First-principles data

When Zr_Ca in CaRh2Ge2 (space group I4/mmm, #139) (1/5 substitution) is calculated with PBEsol, the mean density of states in a window of roughly ±0.4 eV centred on EF is 0.420 states/eV per atom.

We ran HSE06 on ordered W0.375Mo0.625 (space group Pmm2, #25) and found that its mean density of states in a window of roughly ±0.4 eV centred on EF is 0.405 states/eV per atom, its isotropic shear modulus μ (Hill approximation) is 151.5 GPa, its VRH Young's modulus is 389.8 GPa and its Hill-averaged Poisson ratio is 0.286.

When Mn_Al in NiAs-type AlAs (1/18 substitution) is calculated with r2SCAN (remark: doubtful), the mean density of states in a window of roughly ±0.4 eV centred on EF is 0.186 states/eV per atom.

When neutral V_F in Ca5NbN4F2 (space group Amm2, #38) (calculated in a cell of 36 atoms) is calculated with HSE06, the mean density of states in a window of roughly ±0.4 eV centred on EF is 0.043 states/eV per atom.

When neutral Vac_Mo (site 2 of 3) in Mo3VS6Se2 (space group P3m1, #156) (calculated in a cell of 36 atoms) is calculated with r2SCAN+D3(BJ), the mean density of states in a window of roughly ±0.4 eV centred on EF is 0.322 states/eV per atom, the spin polarisation near the Fermi level is -10.45 %, the total spin moment ms of the cell is 2.962 Bohr magnetons and the largest single-site spin moment (m_max) is 1.080 Bohr magnetons.

We ran HSE06 on RuAgO4 (space group C2/c) and found that its mean density of states in a window of roughly ±0.4 eV centred on EF is 0.260 states/eV per atom.

When Sn_Nb in VNbO4 (space group I-4m2, #119) (Sn doping level: 20%) is calculated with MS-B86bl, the mean density of states in a window of roughly ±0.4 eV centred on EF is 0.312 states/eV per atom, the spin polarisation near the Fermi level is 97.17 %, the total spin moment ms of the cell is 9 Bohr magnetons and the largest single-site spin moment (m_max) is 1.831 Bohr magnetons.

We ran PBEsol on Cd_Ga (next to 6 Ga, 1 Pd and 7 Ru) in Ru5PdGa6 (space group C2/m, #12) (1/12 substitution) and found that its mean density of states in a window of roughly ±0.4 eV centred on EF is 0.711 states/eV per atom.

We ran SG4 on Hf2Co3Al (space group P63/mmc, #194) and found that its mean density of states in a window of roughly ±0.4 eV centred on EF is 0.898 states/eV per atom.

We ran HSE06 on CaNi4Sb2 (space group I4/mcm, #140) and found that its mean density of states in a window of roughly ±0.4 eV centred on EF is 0.425 states/eV per atom.

When In_Au in BaAuGe (space group P213, #198) (1/8 substitution) is calculated with BLYP, the mean density of states in a window of roughly ±0.4 eV centred on EF is 0.479 states/eV per atom.

When a neutral Pt-on-Rh antisite in V2RhPt (space group Cmmm) (32-atom cell) is calculated with optPBE-vdW, the mean density of states in a window of roughly ±0.4 eV centred on EF is 0.904 states/eV per atom.